Q: What does revPBE give for a (001)-oriented surface of orthorhombic nickel germanide in #62 (film thickness 8.6 Å) (remark: doubtful: it includes the strain energy of another functional's geometry)?
A: The E_surf is 1.24 J m⁻².

Q: What does CHGNet 0.3.0 (machine-learned potential) give for the (001) surface of MgTa2O6 in P42/mnm (4.6 Å film)?
A: The E_surf is 2.23 J m⁻².

Q: What does r²SCAN+D3(BJ) give for a (0001)-oriented surface of rhombohedral bismuth in #166 (film thickness 15.5 Å) (remark: doubtful: it includes the strain energy of another functional's geometry)?
A: The E_surf is 0.32 J m⁻².
Experimentally, Bi (phase not stated) has a mean surface energy of 0.55 J/m² (523 K).

Task: estimate the GGA-PBE result for a (11-20)-oriented surface of rosiaite-type calcium metaantimonate (film thickness 5.3 Å) (remark: doubtful: it includes the strain energy of another functional's geometry).
Answer: E_surf 1.21 J m⁻²